First-principles data

Calculations on Pt2RhSb (space group #123) with r²SCAN yield a Pt–Pt nearest-neighbor distance of 2.79 Å and a shortest Rh–Sb bond length of 2.79 Å. With r²SCAN, we obtain for CuAl (space group Cmcm) a Cu–Cu nearest-neighbor distance of 2.45 Å and a shortest Cu–Al bond length of 2.50 Å. Calculations on Sc2Ir6C (space group #225) with r²SCAN yield a shortest Ir–C bond length of 2.05 Å and a shortest Sc–Ir bond length of 2.82 Å. With r²SCAN, we obtain for Na2CdIrF8 (space group #65) a shortest Ir–F bond length of 1.93 Å, a shortest Cd–F bond length of 2.07 Å and a shortest Na–F bond length of 2.21 Å. With r²SCAN, we obtain for Li2BaSiO4 (space group #185) a shortest Si–O bond length of 1.63 Å, a shortest Li–O bond length of 1.87 Å and a shortest Ba–O bond length of 2.63 Å. Calculations on TiIrZn (space group P-3m1) with r²SCAN yield a shortest Ti–Ir bond length of 2.58 Å and a Zn–Zn nearest-neighbor distance of 2.65 Å. With r²SCAN, we obtain for LiNiGa (space group #194) a shortest Ni–Ga bond length of 2.42 Å and a Li–Li nearest-neighbor distance of 2.46 Å. With r²SCAN, we obtain for In5GaS8 (space group I-4) a shortest Ga–S bond length of 2.32 Å and a shortest In–S bond length of 2.48 Å. Calculations on Ba2Cu2In (space group #15) with r²SCAN yield a Cu–Cu nearest-neighbor distance of 2.56 Å, a shortest Cu–In bond length of 2.88 Å and a shortest Ba–Cu bond length of 3.32 Å. With r²SCAN, we obtain for Nb2Mo4Si5 (space group #72) a shortest Mo–Si bond length of 2.41 Å, a Si–Si nearest-neighbor distance of 2.41 Å and a shortest Nb–Si bond length of 2.66 Å. Calculations on Sr(HF2)F (space group #14) with r²SCAN yield a shortest H–F bond length of 1.12 Å and a shortest Sr–F bond length of 2.39 Å. Calculations on Li2SeO4·H2O (space group P21) with r²SCAN yield a shortest H–O bond length of 0.97 Å, a shortest Se–O bond length of 1.63 Å and a shortest Li–O bond length of 1.91 Å. Calculations on Sr5Ga2 (space group #15) with r²SCAN yield a shortest Sr–Ga bond length of 3.25 Å. Calculations on Ti8ON3 (space group #12) with r²SCAN yield a shortest Ti–N bond length of 2.09 Å and a shortest Ti–O bond length of 2.12 Å. With r2SCAN+U+rVV10, we obtain for In5Ti2Cl12 (space group #12) a shortest Ti–Cl bond length of 2.33 Å and a shortest In–Cl bond length of 2.72 Å. With r²SCAN, we obtain for PbAsO2F (space group Cmcm) a shortest As–O bond length of 1.90 Å, a shortest Pb–O bond length of 2.57 Å and a shortest Pb–F bond length of 2.73 Å. With r²SCAN, we obtain for Y8RuAl3 (space group #186) a shortest Y–Ru bond length of 2.78 Å and a shortest Y–Al bond length of 3.01 Å. Calculations on Ba4GaSb4 (space group #137) with r2SCAN+rVV10 yield a shortest Ga–Sb bond length of 2.72 Å and a shortest Ba–Ga bond length of 3.39 Å. Calculations on Nb14RuIr (space group #65) with r²SCAN yield a shortest Nb–Ru bond length of 2.74 Å, a shortest Nb–Ir bond length of 2.76 Å and a Nb–Nb nearest-neighbor distance of 2.78 Å. Calculations on Ba9La3Mg5Nb7O36 (space group #25) with r²SCAN yield a shortest Nb–O bond length of 1.90 Å, a shortest Mg–O bond length of 2.05 Å, a shortest La–O bond length of 2.53 Å and a shortest Ba–O bond length of 2.81 Å. With r²SCAN, we obtain for Li3Ce2USe6 (space group #12) a shortest Li–Se bond length of 2.88 Å, a shortest U–Se bond length of 2.94 Å and a shortest Ce–Se bond length of 2.98 Å. With r²SCAN, we obtain for Ba5Zn4In (space group #123) a shortest Ba–Zn bond length of 3.53 Å and a shortest Ba–In bond length of 3.65 Å. With r2SCAN+rVV10, we obtain for C15H12ClF2N3O3 (space group P-1) a shortest C–H bond length of 1.08 Å, a shortest C–O bond length of 1.22 Å, a shortest C–N bond length of 1.31 Å, a shortest C–F bond length of 1.34 Å, a C–C nearest-neighbor distance of 1.37 Å and a shortest C–Cl bond length of 1.79 Å. Calculations on IrPtSi2 (space group #26) with r²SCAN yield a shortest Ir–Si bond length of 2.39 Å and a shortest Pt–Si bond length of 2.43 Å.